Calculated properties

formula & space group & system & functional & remark & result \\
\hline
amorphous In-Ga-Zn oxide (In:Ga:Zn = 1:3:6) & - & Ga atom (bonded to 4 O; 3.51 Å from the defect) at an O vacancy (charge +2; the missing O was bonded to 1 Ga and 3 Zn; nearest metals Zn at 2.0 Å, Zn at 2.5 Å, Zn at 2.8 Å, Zn at 2.8 Å and Ga at 3.0 Å) & DFT (r2SCAN) & not checked against measurements; a learned potential made the glass; includes a lasting rearrangement of the glass; without the cell's charged background, about 0.2 eV higher per unit of positive charge; with the core hole its sign may differ & Ga 1s binding energy shift in the initial-state approximation, relative to the Ga mean in the pristine film 0.23 eV; initial-state chemical shift of the Ga 1s XPS binding energy from the same atom's defect-free value 0.04 eV \\
hexafluorobutadiene adsorbed on bare β-Si3N4(0001) & - & coverage 0.67 per nm², intact & r²SCAN+rVV10 & the surface is metastable, as it has a lower form; at best metastable, as a reacted form is lower in r2SCAN+rVV10 & deformation energy of the surface 1.25 eV; deformation energy of the adsorbate 4.42 eV; interaction energy of the deformed adsorbate and surface -8.75 eV; Ec^nl contribution to E_ads -0.46 eV \\
P substituted at the Zr position in non-crystalline ZrB2 & - & mean over sites & DFT (r2SCAN) & a learned potential made the glass & net Bader charge of P -0.69 e; Bader atomic volume of P 17.6 Å^3; m_P 0 μB; separation of the phosphorus atom from its closest neighbor 2.00 Å \\
cubic indium monophosphide & F-43m & Be atom occupying an In lattice site complexed with a Mg atom occupying an In lattice site, charge 0, Cs symmetry, local vibrational mode: the 10th highest of 11 found about its light atoms, in a phonon gap & DFT (r2SCAN) & its lab check passed, but had no case like this; the defect has a further local mode, which wasn't calculated; further local modes may be missing & harmonic vibrational frequency 199 1/cm; vibrational frequency in the harmonic approximation with magnesium-26 rather than magnesium-24 in the defect center 197 1/cm \\